compound; system; method; remark; result
substitutional Cl at the O site in low-density amorphous InGaZnO4 (ρ = 5.53 g/cm³); avg. over sites; r2SCAN; "a learned potential made the glass; not checked against measurements; the sites that gave a value needn't be typical"; "reaction energy Er for occupying the vacant O site from ½Cl2 (charge state going from 0 to +1, electron chemical potential at the CBM, negative if downhill) -2.15 eV; reaction energy Er for occupying the vacant O site from ½Cl2 (charge state going from +2 to +1, electron chemical potential at the CBM, negative if downhill) -1.90 eV"
F on O's site in amorphous In-Ga-Zn oxide (In:Ga:Zn = 1:3:2); at an O site originally bonded to Ga at 1.84 Å, Zn at 1.88 Å, In at 2.22 Å; HSE06 (relaxed in HSE06); "a learned potential made the glass; not checked against measurements; one site in one model"; "reaction energy Er for occupying the vacant O site from ½F2 (charge state going from 0 to +1, electron chemical potential at the CBM, negative if downhill) -4.08 eV; reaction energy Er for occupying the vacant O site from ½F2 (charge state going from +2 to +1, electron chemical potential at the CBM, negative if downhill) -5.01 eV"
Cl_O defect in a-In-Zn-O (In/Zn = 2/1); at an O site originally bonded to Zn at 1.87 Å, In at 2.04 Å, Zn at 2.05 Å; DD-PBE0; "a learned potential made the glass; not checked against measurements; one site in one model"; "reaction energy Er for occupying the vacant O site from ½Cl2 (charge state going from 0 to +1, electron chemical potential at the CBM, negative if downhill) -1.45 eV; reaction energy Er for occupying the vacant O site from ½Cl2 (charge state going from +2 to +1, electron chemical potential at the CBM, negative if downhill) -2.88 eV"
fluorine incorporated in place of oxygen in an amorphous oxide of In, Ga and Zn in the atomic ratio 1:1:2; O site originally coordinated by two Zn at 1.97 and 2.07 Å and two In at 2.13 and 2.29 Å; HSE06; "a learned potential made the glass; not checked against measurements; one site in one model"; "reaction energy Er for occupying the vacant O site from ½F2 (charge state going from 0 to +1, electron chemical potential at the CBM, negative if downhill) -4.34 eV; reaction energy Er for occupying the vacant O site from ½F2 (charge state going from +2 to +1, electron chemical potential at the CBM, negative if downhill) -5.24 eV"
fluorine incorporated in place of oxygen in an amorphous oxide of In, Ga and Zn in the atomic ratio 2:1:1; O site originally coordinated by Ga (1.79 Å), Zn (1.93 Å) and In (2.08 Å); HSE06 (relaxed in HSE06); "a learned potential made the glass; not checked against measurements; one site in one model"; "reaction energy Er for occupying the vacant O site from ½F2 (charge state going from 0 to +1, electron chemical potential at the CBM, negative if downhill) -4.59 eV; reaction energy Er for occupying the vacant O site from ½F2 (charge state going from +2 to +1, electron chemical potential at the CBM, negative if downhill) -4.92 eV"
chlorine-on-oxygen substitutional defect in Ga2O3 (amorphous); O site, d(Ga–O) = 1.86, 1.86, 1.91 Å in the defect-free cell; HSE06; "a learned potential made the glass; not checked against measurements; one site in one model"; "reaction energy Er for occupying the vacant O site from ½Cl2 (charge state going from 0 to +1, electron chemical potential at the CBM, negative if downhill) -0.48 eV; reaction energy Er for occupying the vacant O site from ½Cl2 (charge state going from +2 to +1, electron chemical potential at the CBM, negative if downhill) -3.32 eV"
F on O's site in amorphous Ga-Zn oxide (Ga:Zn = 1:1); at an O site originally bonded to Ga at 1.84 Å, Ga at 1.89 Å, Zn at 1.91 Å; r2SCAN; "a learned potential made the glass; not checked against measurements; one site in one model; includes a lasting rearrangement of the glass"; "reaction energy Er for occupying the vacant O site from ½F2 (charge state going from 0 to +1, electron chemical potential at the CBM, negative if downhill) -4.08 eV; reaction energy Er for occupying the vacant O site from ½F2 (charge state going from +2 to +1, electron chemical potential at the CBM, negative if downhill) -4.94 eV"
nitrogen incorporated in place of oxygen in an amorphous oxide of In, Ga and Zn in the atomic ratio 3:2:1; O site originally coordinated by two Ga at 1.88 and 1.89 Å and two In at 2.25 and 2.29 Å; HSE06; "a learned potential made the glass; not checked against measurements, and a related check on crystals missed; one site in one model"; "reaction energy Er for occupying the vacant O site from ½N2 (charge state going from 0 to -1, electron chemical potential at the CBM, negative if downhill) 0.08 eV; reaction energy Er for occupying the vacant O site from ½N2 (charge state going from +2 to -1, electron chemical potential at the CBM, negative if downhill) -0.33 eV"